DFT results

Q: What does MACE-MPA-0 (machine-learned potential) give for NbRu3Ge2 (space group P4/mmm)?
A: The ΔHf is -0.28 eV per atom.

Task: estimate the HSE06 result for Pd4ZrHf3Ge4 (space group Cm, No. 8) (remark: doubtful: it includes the strain energy of another functional's geometry).
Answer: ΔHf -0.92 eV per atom

Task: estimate the GGA-PBEsol result for Au2Ca3SrP2 (space group Cm, No. 8) (remark: doubtful: it relaxed to a cell whose proportions differ from the given one's by over 8%).
Answer: ΔHf -0.82 eV per atom

Task: estimate the HSE06+D3(BJ) result for RhTeBr (space group P3m1, No. 156) (remark: doubtful: it includes the strain energy of another functional's geometry).
Answer: ΔHf -0.69 eV per atom

Task: estimate the N12 result for InCu2BaSe4 (space group I-42m, No. 121).
Answer: ΔHf -0.63 eV per atom

Q: What does GGA-PBEsol give for Zn3AlMn4 (space group I4/mmm, No. 139)?
A: The ΔHf is 0.01 eV per atom.

Task: estimate the r²SCAN+SOC result for Al3Ga2As3Sb2 (space group Imm2, No. 44) (remark: doubtful: it includes the strain energy of another functional's geometry).
Answer: ΔHf -0.40 eV per atom

Q: What does r²SCAN give for Sr3Al2SnGe (space group Imm2)?
A: The ΔHf is -0.60 eV per atom.